Computed values

Formula & Space group & Functional & Remark & Energy of formation [eV/atom] \\
\hline
ScCuHf2N4 & Cmcm, No. 63 & HSE & doubtful: it includes the strain energy of another functional's geometry & -1.32 \\